DFT results

We ran PBE on Ge1 O4 Si1 [P2<sub>1</sub>2<sub>1</sub>2] (at 8 GPa) and found that its longest Si–neighbour distance in the first coordination sphere is 1.829 Å and its volume strain ε<sub>V</sub> is -2.851 %.

When C54 TiSi2 [Fddd] (+1.5% biaxial strain in the (001) plane) is calculated with PBE, the longest Si–neighbour distance in the first coordination sphere is 2.843 Å and the strain along the (001) plane normal is -0.362 %.

When Ni1 Pt1 Si2 [Pmc2<sub>1</sub>] (+1.2% uniaxial strain along [010]) is calculated with r2SCAN, the longest Si–neighbour distance in the first coordination sphere is 2.739 Å and the mean transverse normal strain is -0.373 %.

We ran PBE on Ge1 Ni2 Si1 [Pmc2<sub>1</sub>] (-1% biaxial strain in the (010) plane) and found that its longest Si–neighbour distance in the first coordination sphere is 2.748 Å and its strain along the (010) plane normal is 0.985 %.

When Nb1 Si4 Ti3 [Pmmm] is calculated with PBEsol, the longest Si–neighbour distance in the first coordination sphere is 2.894 Å.

When Ge1 Si3 Ti1 Zr1 [C2] (+1% biaxial strain in the (001) plane) is calculated with LDA, the longest Si–neighbour distance in the first coordination sphere is 3.326 Å and the strain along the (001) plane normal is -0.300 %.

We ran PBE on Ni5 Pd3 Si8 [Cm] (+1.5% uniaxial strain along [001]) and found that its longest Si–neighbour distance in the first coordination sphere is 2.777 Å and its mean transverse normal strain is -0.538 %.

We ran PBE on ZrSiC2 [Cm] (at 1.5 GPa) and found that its longest Si–neighbour distance in the first coordination sphere is 2.023 Å and its volume strain ε<sub>V</sub> is -0.820 %.

We ran PBEsol on Ge4 Si1 [Imma] and found that its longest Si–neighbour distance in the first coordination sphere is 2.413 Å.

We ran PBE on Ni1 Si8 Ti7 [Cm] (at 12 GPa) and found that its longest Si–neighbour distance in the first coordination sphere is 2.728 Å and its volume strain ε<sub>V</sub> is -7.174 %.

We ran PBE on Co3Ni2Si10 [Immm] and found that its longest Si–neighbour distance in the first coordination sphere is 2.704 Å.

When Mo1 Si6 W2 [C222] is calculated with PBEsol, the longest Si–neighbour distance in the first coordination sphere is 2.671 Å.

We ran LDA on N2 O1 Si2 [Cmc2<sub>1</sub>] and found that its longest Si–neighbour distance in the first coordination sphere is 1.726 Å.

We ran r2SCAN on C3 Ge1 Si3 Sn1 [Cm] (+0.75% biaxial strain in the (001) plane) and found that its longest Si–neighbour distance in the first coordination sphere is 1.978 Å and its strain along the (001) plane normal is -0.476 %.

We ran r2SCAN on TaWMo2Si8 [Pmmm] (-0.75% biaxial strain in the (100) plane) and found that its longest Si–neighbour distance in the first coordination sphere is 2.648 Å and its strain along the (100) plane normal is 0.574 %.

We ran r2SCAN on FeB-type TiSi [Pnma] (+1.6% uniaxial strain along [010]) and found that its longest Si–neighbour distance in the first coordination sphere is 2.739 Å and its mean transverse normal strain is -0.441 %.